compound	case	method	remark	result
gaseous SnF2Cl2⁺	doublet, cation of: dichlorodifluorotin	ωB97X-D3(BJ)	-	ZPE 0.174 eV; lowest harmonic vibrational frequency 85 cm⁻¹; highest ν_harm 742 cm⁻¹
gaseous SeO2Br2	name: dibromodioxoselenium	ωB97X-D3(BJ)	-	ZPE 0.240 eV; lowest harmonic vibrational frequency 107 cm⁻¹; highest ν_harm 1082 cm⁻¹
gaseous RuCp⁺	singlet, cation of: (cyclopentadienyl)ruthenium	ωB97X-D3(BJ)	-	ZPE 2.339 eV
gaseous SiMe3(NHMe)	name: trimethyl(methylamino)silane	ωB97X-D3(BJ)	-	ZPE 4.514 eV
gaseous ReO2F⁺	doublet, cation of: fluorodioxorhenium	ωB97X-D3(BJ)	-	ZPE 0.237 eV
gaseous TeCl3⁻	singlet, anion of: tellurium trichloride	ωB97X-D3(BJ)	-	ZPE 0.075 eV
gaseous Cu(NH2)(acac)⁺	singlet, cation of: (acetylacetonato)(amido)copper	ωB97X-D3(BJ)	a ground state's spin is unsure	ZPE 3.751 eV
gaseous VOF2	name: difluorooxovanadium	ωB97X-D3(BJ)	-	ZPE 0.196 eV
gaseous Se(OMe)2	name: dimethoxoselenium	ωB97X-D3(BJ)	-	ZPE 2.312 eV
gaseous SnCl2(C2H4)⁺	doublet, cation of: dichloro(ethylene)tin	ωB97X-D3(BJ)	-	ZPE 1.521 eV
gaseous SeCl(OiPr)⁻	doublet, anion of: chloro(isopropoxo)selenium	ωB97X-D3(BJ)	-	ZPE 2.681 eV
gaseous ZrF(NMe2)2	name: bis(dimethylamido)fluorozirconium	ωB97X-D3(BJ)	-	ZPE 4.503 eV
gaseous HfF4(OH2)⁺	doublet, in loosely held pieces, cation of: aquatetrafluorohafnium	ωB97X-D3(BJ)	DFT may falsely share the charge between the ion's pieces	ZPE 0.732 eV; lowest harmonic vibrational frequency 25 cm⁻¹; highest ν_harm 3589 cm⁻¹
gaseous PtCl2⁺	quartet, cation of: platinum dichloride	ωB97X-D3(BJ)	-	ZPE 0.068 eV
gaseous RuCl3	name: ruthenium trichloride	ωB97X-D3(BJ)	-	ZPE 0.096 eV
gaseous Si(NCO)2⁻	doublet, anion of: bis(isocyanato)silicon	ωB97X-D3(BJ)	-	ZPE 0.719 eV; lowest harmonic vibrational frequency 31 cm⁻¹; highest ν_harm 2357 cm⁻¹
gaseous SiMe2(NHMe)⁺	singlet, cation of: dimethyl(methylamido)silicon	ωB97X-D3(BJ)	-	ZPE 3.543 eV
gaseous TeHBr⁻	doublet, anion of: bromohydridotellurium	ωB97X-D3(BJ)	-	ZPE 0.165 eV
gaseous SnH2F⁺	singlet, cation of: fluorodihydridotin	ωB97X-D3(BJ)	-	ZPE 0.410 eV
gaseous Nb(NMe2)	name: (dimethylamido)niobium	ωB97X-D3(BJ)	-	ZPE 2.217 eV
gaseous AlH3(thf)⁺	doublet, cation of: trihydrido(tetrahydrofuran)aluminium	ωB97X-D3(BJ)	-	ZPE 3.768 eV
gaseous GaOBr	name: bromooxogallium	ωB97X-D3(BJ)	-	ZPE 0.099 eV
gaseous ZnMeCl⁺	doublet, cation of: chloro(methyl)zinc	ωB97X-D3(BJ)	-	ZPE 0.922 eV; lowest harmonic vibrational frequency 57 cm⁻¹; highest ν_harm 3219 cm⁻¹
gaseous c-Si6H12⁻	doublet, anion of: cyclohexasilane	ωB97X-D3(BJ)	-	ZPE 2.742 eV
gaseous Al(OAc)3⁺	doublet, rearranged, cation of: tris(acetato)aluminium	ωB97X-D3(BJ)	-	ZPE 4.249 eV
gaseous SiCl2⁻	doublet, anion of: silicon dichloride	ωB97X-D3(BJ)	-	ZPE 0.059 eV
gaseous GeH2Et	name: ethyldihydridogermanium	ωB97X-D3(BJ)	-	ZPE 2.176 eV
gaseous GaHI2	name: hydridodiiodogallium	ωB97X-D3(BJ)	-	ZPE 0.229 eV
gaseous EtCOMe⁺	doublet, cation of: 2-butanone	ωB97X-D3(BJ)	-	ZPE 3.029 eV
gaseous C2H5Br⁻	doublet, in loosely held pieces, anion of: bromoethane	ωB97X-D3(BJ)	-	ZPE 1.633 eV; lowest harmonic vibrational frequency 64 cm⁻¹; highest ν_harm 3262 cm⁻¹
gaseous S(OH)⁺	triplet, cation of: hydroxosulfur	ωB97X-D3(BJ)	-	ZPE 0.345 eV
gaseous SrCl	name: strontium monochloride	ωB97X-D3(BJ)	-	ZPE 0.020 eV; harmonic vibrational frequency 319 cm⁻¹